Computed values

r2SCAN + SOC gives Li6ZnF8 (space group Fm-3m, cubic) a r2SCAN gap with the coupling of 6.94 eV. r2SCAN + SOC predicts that TlAlF4 (thallium tetrafluoroaluminate) (space group C2/c, monoclinic) has a r2SCAN gap with the coupling of 4.67 eV.